RPBE-D3//r2SCAN+rVV10 predicts that SiCl<sub>4</sub> adsorbed on monolayer MoS<sub>2</sub> (freestanding) (molecular adsorption, coverage 0.72 nm⁻²) (remark: not checked against measurements) has an energy of adsorption, negative when adsorption is favorable of -0.42 eV.

LDA gives the layered Ruddlesden-Popper perovskite Sr<sub>2</sub>SnO<sub>4</sub> (P42/ncm, zero stress, ideal RP cell axes, a ≤ b) (remark: the same calculation in r2SCAN+rVV10 missed its lab check) a soft-mode wavenumber along a of 149 cm^-1, a soft-mode wavenumber along b of 149 cm^-1, an ω<sub>soft</sub> (E ∥ c) of 186 cm^-1, a proportion of the ionic dielectric response along a arising from the soft phonon of 0.25, a b-axis soft-mode contribution normalized to the b-axis ionic dielectric constant of 0.25 and a proportion of the ionic dielectric response along c arising from the soft phonon of 0.42.